r2SCAN+rVV10 run on Ge(110)-H surface, neutral C atom on Ge's site, slab model with a 1.36 nm² lateral cell finished: mean C–host bond length ⟨d⟩ at a site in the outermost atomic layer = 2.03 Å, mean distance from C in the second atomic layer to its bonded host neighbours = 2.06 Å, mean C–host bond length d_avg at a site in the third atomic layer = 2.09 Å, mean length of the C atom's bonds to the host (in the fourth atomic layer) = 2.10 Å, mean bond length ⟨d(C–host)⟩ for C at a site in the 6th atomic layer = 2.10 Å
r2SCAN+rVV10 run on clean GaAs(001)-β2(2×4), neutral C atom on As's site, slab model with a 2.55 nm² lateral cell (remark: a carrier lies partly on the slab's underside) finished: mean C–host bond length ⟨d⟩ at a site in the outermost atomic layer = 1.96 Å, mean length of the C atom's bonds to the host (in the third atomic layer (a fourfold site)) = 2.00 Å, mean length of the C atom's bonds to the host (in the third atomic layer (a threefold site next to one anion)) = 1.97 Å, mean length of the C atom's bonds to the host (in the fifth atomic layer) = 2.02 Å, mean length of the C atom's bonds to the host (in the seventh atomic layer) = 2.03 Å